At the LAK on r2SCAN geometries level, Ge:Te (Fd-3m, 3.12 at.% substitutional, N_Te = 1.4×10²¹ cm⁻³) (neutral dopants in a periodic supercell, undoped r2SCAN lattice parameters, without SOC, CBM taken at L) (remark: not checked against measurements) shows a valence-band shift ΔEv relative to the undoped crystal, aligned at the host cores of -0.178 eV, a retained spectral weight at the valence band maximum (VBM) of 96 %, a Te character of the VBM of 4.6 %, a doping-induced conduction band edge shift (aligned at the host cores) of -0.199 eV, a CBM spectral weight of 96 % and a tellurium character of the conduction band edge of 4.1 %.
At the r2SCAN+rVV10 level, a single Ru adatom on W(110) with Sn in a quarter of its top layer (remark: the added element's arrangement is assumed) shows a d_min(adatom–W) at the saddle point of the lowest-energy hopping path of 2.21 Å, a transition-state height above the clean surface's topmost atom, for the lowest-barrier hop of 1.35 Å, a Bader charge in the transition state (TS) of the easiest hop of -0.42 e and a magnitude of the adatom's Hirshfeld spin moment at the transition state of the lowest-barrier hop of 0.00 Bohr magnetons.
According to r2SCAN+rVV10, an orthorhombic (Pca2_1) Hf₀.₅Zr₀.₅O₂(001) ferroelectric capacitor with Pt(111) electrodes at zero bias (8 cation planes thick, ordered alloy, fcc Pt strained to fit the film, abrupt single-domain model, polarization counted from cubic fluorite, polarized from bottom to top, with one O moved from the film's outermost layer into the electrode at the bottom interface, one per 53 Å², neutral cell, planes counted from the interface that the polarization points away from) (remark: not checked against measurements; the electrode is strained by up to 5.7%; an electrode reconstructed) has a defect-induced Δ(E_band − EF) in cation plane 1 of -0.33 eV, a defect-induced Δ(E_band − EF) in cation plane 2 of -0.25 eV, a defect-induced Δ(E_band − EF) in cation plane 3 of -0.20 eV, a defect-induced Δ(E_band − EF) in cation plane 4 of -0.15 eV, a defect-induced Δ(E_band − EF) in cation plane 5 of -0.11 eV and a defect-induced Δ(E_band − EF) in cation plane 6 of -0.07 eV.
At the PBE0-D3(BJ) on r2SCAN+rVV10 geometries level, the reaction Ti-O + H2 → Ti-H + H-O of one molecule with one Ti-O bond in amorphous phase of TiO₂ (single typical site: bond length 1.92 Å, Ti under attack with 6 O neighbors, departing O with 3 Ti neighbors and angles to the bond of 102° and 160°) (remark: the same calculation in r2SCAN+rVV10 missed its lab check on reaction energies; a learned potential made the glass; other bonds change too; the search is unsure in glasses with a metal; reducing the cations instead may be far more favourable; the attacked bond doesn't fully break) shows a ΔE_rxn (vs. free molecule + empty glass, negative = favourable) of 1.52 eV.
At the r2SCAN with semicore states level, a Ga atom (bonded to 4 O at 1.82 to 1.87 Å) in a-GaZnO (Ga:Zn = 5:1) (pristine structure from quench run 2) (remark: such values missed their lab check; a learned potential made the glass) shows a ⁷¹Ga NMR quadrupolar coupling parameter C_Q of 22.5 MHz.
According to ωB97M(2) with measured sublimation enthalpies, the formation of solid molybdenum from Mo(CH₂CHCH₂)₄(g) and 2 H₂(g) with release of 6 C₂H₄(g) (remark: the same calculation in ωB97M-V missed its lab check) has a heat of reaction at 298 K (ΔH) of 0.32 eV.
According to CCSD(T)//ωB97X-D3(BJ), the gas-phase dissociative ionization e⁻ + InH2(SMe) → InH2⁺ + SMe + 2 e⁻ (remark: not checked against measurements) has a thermochemical threshold at 0 K of 9.81 eV.
According to transition-state theory on RPBE with r2SCAN+rVV10's prefactor, a single Cu adatom at an A step (with a square microfacet) of Ir(111) (remark: the same calculation in r2SCAN+rVV10 missed its lab check on barriers) has a jump rate per path over the step edge to the lower terrace at 25 °C of 1.3e+10 s⁻¹ and a jump rate per path over the step edge to the lower terrace at 100 °C of 3.7e+10 s⁻¹.